compound	case	method	shortest distance from the molecule's S to the surface's Ru [Å]	net Bader charge on the adsorbed molecule [e]
clean (0001) facet of Ru	diethyl sulfide adsorbed, in-plane cell area 1.01 nm²	r2SCAN+rVV10	2.31	0.04